DFT results

- a-InGaO (In:Ga = 1:5), O atom (bonded to 3 Ga at 1.85 to 2.02 Å), quenched structure 7, no defects: r2SCAN with semicore states (remark: such values missed their lab check; a learned potential made the glass) quadrupole coupling C_Q of ¹⁷O 5.37 MHz